DFT results

Compound; Symmetry; Case; Functional; Remark; ΔE_sub [eV]
WSi; P4/nmm; Bi substituting for Si, 1 in 16; PET-OMAD-S (machine-learned potential); -; 3.97
Sn2Rh3Sc2; R3m, No. 160; bismuth incorporated on the tin sublattice (BiSn) (11-fold site), 1 out of 8; GGA-PBEsol; -; 0.34
C15 TaV2; Fd-3m; Pb substituting for Ta, 1 in 8; SCAN; doubtful: it includes the strain energy of another functional's geometry; 1.24
Pt3Se4; I4_1/amd, No. 141; copper incorporated on the platinum sublattice (CuPt) (6-fold site), 1 out of 12; TM; doubtful: it includes the strain energy of another functional's geometry; 0.53
fischesserite AuAg3Se2; -; bismuth incorporated on the selenium sublattice (BiSe), 1 out of 8; r²SCAN; -; 1.25
wurtzite-derived Zn2PN3; -; arsenic incorporated on the nitrogen sublattice (AsN) (next to 1 P), 1 out of 18; HSE; -; 3.35
MoSTe; Pnma, No. 62; antimony incorporated on the sulfur sublattice (SbS), 1 out of 8; optB88-vdW; doubtful: it includes the strain energy of another functional's geometry; 2.71
In2ZnSr2; C2/m, No. 12; magnesium incorporated on the zinc sublattice (MgZn), 1 out of 6; MACE-MPA-0 (machine-learned potential); -; 0.18